Computed values

tetragonal SrCu2O4 (I41/a, No. 88), +2.4% shear, axes [110] and [001] by HSE06 hybrid DFT → theoretical bandgap energy 2.23 eV